Calculated properties

## monoclinic BiLa2O5 (#5), neutral interstitial O (O_i), 32-atom supercell, referenced to the pure elements
GGA-PBEsol results
remark: doubtful: a reported test of magnetic order or of stability may not show what is said of it
defect formation energy: -1.03 eV

## CaTaPd6 (P4/mmm), neutral Ta vacancy, 32-atom cell, from the pure elements
r²SCAN+SOC results
remark: doubtful
defect formation energy: 3.64 eV

## BaRuIn3 (Pm-3m), neutral Ru vacancy, 40-atom cell, from the pure elements
PET-OMAD-S (machine-learned potential) results
defect formation energy: 0.20 eV

## tetragonal Al2MgSe4 (#82), neutral vacant Al site (Va_Al) (site 1 of 2), 35-atom supercell, referenced to the pure elements
HSE06 results
remark: doubtful: it includes the strain energy of another functional's geometry
defect formation energy: 5.70 eV

## monoclinic As2B5N2P (#8), neutral vacant B site (Va_B) (site 4 of 5), 30-atom supercell, referenced to the pure elements
LDA results
remark: doubtful: it includes the strain energy of another functional's geometry
defect formation energy: 0.20 eV

## monoclinic AlAsB3N3 (#6), neutral vacant N site (Va_N) (site 2 of 3), 32-atom supercell, referenced to the pure elements
GGA-PBEsol results
defect formation energy: 3.60 eV

## tetragonal CMgNiRh2 (#123), neutral vacant Rh site (Va_Rh), 30-atom supercell, referenced to the pure elements
SevenNet-0 (machine-learned potential) results
defect formation energy: 0.97 eV

## tetragonal FePdPtV (#119), neutral Fe-on-Pd antisite defect (Fe_Pd), 32-atom supercell, referenced to the pure elements
GGA-PBEsol results
remark: doubtful
defect formation energy: 0.06 eV

## cubic Fe2SnTa (#225), neutral vacant Sn site (Va_Sn), 32-atom supercell, referenced to the pure elements
MS1 results
remark: not the ground state; doubtful: it includes the strain energy of another functional's geometry
defect formation energy: 3.14 eV

## Tl2PtCl5Br (I4mm), neutral H interstitial, 36-atom cell, from the pure elements
GAM results
remark: doubtful: it includes the strain energy of another functional's geometry
defect formation energy: 0.20 eV

## tetragonal Ir4Sn3Sr2Zn (#115), neutral Ir-on-Sn antisite defect (Ir_Sn) (4-fold site), 30-atom supercell, referenced to the pure elements
PET-OMat-S (machine-learned potential) results
defect formation energy: 1.32 eV

## tetragonal Pt4Si (#129), neutral vacant Pt site (Va_Pt) (12-fold site), Si-rich environment, 40 atoms per supercell
OFR2 results
remark: doubtful: it includes the strain energy of another functional's geometry
defect formation energy: 0.66 eV

## trigonal Pb2Se5Sn4Te (#156), neutral interstitial Pb (Pb_i), 36-atom supercell, referenced to the pure elements
PET-OMat-S (machine-learned potential) results
remark: doubtful: a label or description may not fit the structure that was computed
defect formation energy: 1.42 eV

## Bi2Sb2Se3Te3 (C2/m), neutral Te vacancy (6-fold site), 30-atom cell, from the pure elements
r²SCAN+D3(BJ) results
defect formation energy: 2.21 eV

## hexagonal MoSe2Te6W3 (#187), neutral vacant Te site (Va_Te) (site 1 of 3), 36-atom supercell, referenced to the pure elements
rVV10 results
defect formation energy: 2.27 eV

## trigonal PtTe4Ti (#164), neutral vacant Te site (Va_Te) (next to 3 Pt), 24-atom supercell, referenced to the pure elements
GGA-PBEsol results
remark: doubtful: it includes the strain energy of another functional's geometry
defect formation energy: 1.77 eV

## MnRhAsO (P4/nmm), neutral N interstitial, 32-atom cell, from the pure elements
r²SCAN+rVV10 results
remark: doubtful: it includes the strain energy of another functional's geometry
defect formation energy: 2.57 eV

## tetragonal Hf5Se4 (#87), neutral vacant Hf site (Va_Hf) (13-fold site), Hf-rich environment, 27 atoms per supercell
r²SCAN results
defect formation energy: 1.24 eV

## In2GaTe3 (P-3m1), neutral Te-on-Ga antisite, 24-atom cell, from the pure elements
GGA-PBEsol results
remark: doubtful
defect formation energy: 0.81 eV

## trigonal HfO8SrV2 (#164), neutral interstitial vanadium, 36-atom supercell, referenced to the pure elements
LDA results
remark: doubtful: it includes the strain energy of another functional's geometry
defect formation energy: 2.24 eV

## monoclinic Cl6CuIr (#12), neutral vacant Ir site (Va_Ir), 32-atom supercell, referenced to the pure elements
r²SCAN results
remark: doubtful: it includes the strain energy of another functional's geometry
defect formation energy: 4.67 eV

## hexagonal Hf5Pt3 (#193), neutral vacant Hf site (Va_Hf) (5-fold site), Hf-rich environment, 32 atoms per supercell
r²SCAN results
defect formation energy: 3.36 eV

## Mg14AlSn (P312), neutral Mg vacancy (next to 1 Al, 10 Mg and 1 Sn), 48-atom cell, from the pure elements
HSE06 results
remark: doubtful: it includes the strain energy of another functional's geometry
defect formation energy: 0.63 eV

## monoclinic Ga2N4ScY (#10), neutral N-on-Sc antisite defect (N_Sc), 32-atom supercell, referenced to the pure elements
SevenNet-l3i5+D3(BJ) (machine-learned potential) results
defect formation energy: 6.87 eV

## monoclinic Si13Sn3 (#8), neutral Li at an interstitial site (Li_i), Si-rich environment, 32 atoms per supercell
GGA-PBEsol results
remark: doubtful: it relaxed to a cell whose proportions differ from the given one's by over 8%
defect formation energy: -0.01 eV

## monoclinic Pt3S2Se2Te2 (#12), neutral interstitial Pt (Pt_i), 27-atom supercell, referenced to the pure elements
PET-OMAD-S (machine-learned potential) results
remark: doubtful: it includes the strain energy of another functional's geometry
defect formation energy: 1.06 eV

## trigonal Ge2Pd3Pt3Si (#143), neutral Si-on-Ge antisite defect (Si_Ge) (3-fold site), 27-atom supercell, referenced to the pure elements
optB88-vdW results
remark: doubtful: it includes the strain energy of another functional's geometry
defect formation energy: -0.75 eV

## tetragonal AgHg2InSe4 (#121), neutral vacant In site (Va_In), 32-atom supercell, referenced to the pure elements
LDA results
remark: doubtful: it includes the strain energy of another functional's geometry
defect formation energy: 3.58 eV

## Cd2Zn4S3Te3 (P3m1), neutral Te vacancy (site 3 of 3), 48-atom cell, from the pure elements
r²SCAN results
defect formation energy: 3.54 eV

## Ba2YAg3Bi4 (P-4m2), neutral Y-on-Ba antisite, 30-atom cell, from the pure elements
TM results
remark: doubtful: it includes the strain energy of another functional's geometry
defect formation energy: 1.81 eV

## Ti2FeIr (Fm-3m), neutral Ir vacancy, 32-atom cell, from the pure elements
GGA-PBEsol results
defect formation energy: 2.47 eV

## trigonal Al5GaP6 (#157), neutral vacant P site (Va_P) (site 1 of 3), 36-atom supercell, referenced to the pure elements
SCAN results
remark: doubtful: it includes the strain energy of another functional's geometry
defect formation energy: 4.30 eV